DFT results

| Crystal | Symmetry | Method | Remark | Mixing energy relative to CaY₂Te₄ and CaY₂Se₄ in the P2/m structure [meV per atom] |
|---|---|---|---|---|
| CaY2TeSe3 | Pm | revPBE | doubtful: it includes the strain energy of another functional's geometry | 6.689 |
| monoclinic Y₂CaTe₂Se₂ | P2/m, No. 10 | PW91 | doubtful: it includes the strain energy of another functional's geometry | 5.223 |